Simulation summary

Q: What does r2SCAN meta-GGA give for SrZn2Sn2 (space group P21/m)?
A: The density is 6.23 g/cm³, the energy above competing phases is -1 meV/atom, the cohesive energy is 2.65 eV/atom and the states at Fermi level is 0.18 per eV per atom.

Q: What does r2SCAN meta-GGA give for Cu3MoO3 (space group I4/mmm)?
A: The density is 6.17 g/cm³, the energy above competing phases is 143 meV/atom, the cohesive energy is 4.74 eV/atom and the states at Fermi level is 0.24 per eV per atom.

Task: estimate the r2SCAN meta-GGA result for MoSnBaO6 (space group No. 7).
Answer: density 5.41 g/cm³, energy above competing phases 59 meV/atom and cohesive energy 5.51 eV/atom

Task: estimate the r2SCAN meta-GGA result for CuAsO3 (space group Pnna).
Answer: density 3.50 g/cm³, energy above competing phases 178 meV/atom and cohesive energy 3.97 eV/atom

Q: What does r2SCAN meta-GGA give for Fe10ThGe2 (space group No. 71)?
A: The density is 8.73 g/cm³, the energy above competing phases is 73 meV/atom, the cohesive energy is 4.75 eV/atom and the states at Fermi level is 0.60 per eV per atom.

Q: What does r2SCAN+rVV10 give for Mn2SiSe4 olivine?
A: The density is 4.78 g/cm³ and the cohesive energy is 3.97 eV/atom.
In the lab, it shows a density of 4.66 g/cm³ (orthorhombic, X-ray density).

Task: estimate the r2SCAN+rVV10 result for Y2GaP3 (space group I4/mmm).
Answer: density 4.41 g/cm³, energy above competing phases 339 meV/atom, cohesive energy 4.82 eV/atom and states at Fermi level 0.29 per eV per atom

Task: estimate the r2SCAN meta-GGA result for NiSc3C4 (space group No. 71).
Answer: density 4.52 g/cm³, energy above competing phases -11 meV/atom, cohesive energy 6.43 eV/atom and states at Fermi level 0.21 per eV per atom

Q: What does r2SCAN+rVV10 give for AgHg4SbTe3 (space group P-43m)?
A: The density is 8.23 g/cm³, the energy above competing phases is 85 meV/atom, the cohesive energy is 1.85 eV/atom and the states at Fermi level is 0.05 per eV per atom.

Task: estimate the r2SCAN meta-GGA result for Ti2HfO6 (space group No. 166).
Answer: density 5.33 g/cm³, energy above competing phases 270 meV/atom and cohesive energy 6.86 eV/atom

Task: estimate the r2SCAN+rVV10 result for CrHfNSe2 (space group R-3m).
Answer: density 7.61 g/cm³, energy above competing phases 38 meV/atom and cohesive energy 5.48 eV/atom

Task: estimate the r2SCAN meta-GGA result for Al2ZnNaN3 (space group No. 61).
Answer: density 3.80 g/cm³, energy above competing phases 31 meV/atom and cohesive energy 4.40 eV/atom

Q: What does r2SCAN meta-GGA give for SnInAu2ThY (space group No. 115)?
A: The density is 9.99 g/cm³, the energy above competing phases is 6 meV/atom and the cohesive energy is 4.60 eV/atom.

Task: estimate the r2SCAN+rVV10 result for VSb3S6 (space group P21/m).
Answer: density 4.20 g/cm³, energy above competing phases 33 meV/atom and cohesive energy 3.70 eV/atom

Task: estimate the r2SCAN meta-GGA result for Fe10NdSi2 (space group No. 71).
Answer: density 7.32 g/cm³, energy above competing phases 63 meV/atom and states at Fermi level 0.57 per eV per atom

Q: What does r2SCAN+rVV10 give for Ni2Sb2Se5 (space group No. 139)?
A: The density is 6.51 g/cm³, the energy above competing phases is 275 meV/atom, the cohesive energy is 3.27 eV/atom and the states at Fermi level is 0.59 per eV per atom.